DFT results

1. Ti2FeRh5B2 (titanium iron rhodium boride) (No. 127), Fe_Ti⁰, supercell size: 40 atoms, reference: pure elements: DFT-HSE06 (remark: doubtful: it includes the strain energy of another functional's geometry) formation energy 1.10 eV
2. Cs3K2AuAs2 (cesium potassium gold arsenide) (No. 166), Au_As⁰, supercell size: 32 atoms, reference: pure elements: rev-vdW-DF2 formation energy 1.75 eV
3. ferroelectric NbLiO3, F_i⁰, supercell size: 40 atoms, reference: pure elements: vdW-DF (remark: doubtful: it includes the strain energy of another functional's geometry) formation energy 0.49 eV
4. Mg2InN (R-3m), neutral Mg vacancy, 28-atom cell, from the pure elements: DFT-r2SCAN formation energy 3.07 eV
5. Zr6PdTe2 (P31m), neutral Zr vacancy (11-fold site), 27-atom cell, from the pure elements: r2SCAN+SOC (remark: doubtful: it includes the strain energy of another functional's geometry) formation energy 1.82 eV
6. Hf2Zr2MoC5 (hafnium zirconium molybdenum carbide) (No. 160), Va_C⁰ (site 4 of 5), supercell size: 30 atoms, reference: pure elements: DFT-HSE06 (remark: doubtful: it includes the strain energy of another functional's geometry) formation energy -0.91 eV
7. WSe6ICl6 (P-1), neutral Cl-on-Se antisite (site 3 of 3), 28-atom cell, from the pure elements: r2SCAN+D3(BJ) formation energy -0.33 eV
8. In2Al2NP3 (Pmm2), neutral Al vacancy, 32-atom cell, from the pure elements: r2SCAN+rVV10 formation energy 5.70 eV
9. SnGe4Se3Te2 (P1), neutral Se-on-Ge antisite (site 1 of 4), 30-atom cell, from the pure elements: mBEEF (remark: doubtful: it includes the strain energy of another functional's geometry) formation energy 1.41 eV
10. In3Al2NP4 (Cm), neutral In vacancy (next to 4 P), 30-atom cell, from the pure elements: r2SCAN+D3(BJ) (remark: doubtful: it includes the strain energy of another functional's geometry) formation energy 4.47 eV
11. Ga3AlN4 (gallium aluminum nitride) (No. 121), Va_Ga⁰ (site 2 of 2), supercell size: 32 atoms, reference: pure elements: DFT (LDA) (remark: doubtful: it includes the strain energy of another functional's geometry) formation energy 7.39 eV
12. TiRu3Al2 (P4/mmm), neutral Al-on-Ti antisite, 24-atom cell, from the pure elements: DFT-PBEsol formation energy 0.22 eV
13. V-Pd-Cu compound V2PdCu (No. 123), Va_V⁰, supercell size: 32 atoms, reference: pure elements: DFT-r2SCAN formation energy 1.67 eV
14. Cu14ZnGe (copper zinc germanide) (No. 38), Va_Cu⁰ (site 4 of 7), supercell size: 48 atoms, reference: pure elements: DFT-HSE06 (remark: doubtful: it includes the strain energy of another functional's geometry) formation energy 0.86 eV
15. La3In4Ge (lanthanum indium germanide) (No. 140), In_La⁰ (10-fold site), supercell size: 32 atoms, reference: pure elements: optPBE-vdW (remark: doubtful: it includes the strain energy of another functional's geometry) formation energy 2.54 eV
16. TiAlNb2C4 (P-1), neutral Ti vacancy, 32-atom cell, from the pure elements: PET-MAD-S 1.6 (machine-learned potential) formation energy 7.68 eV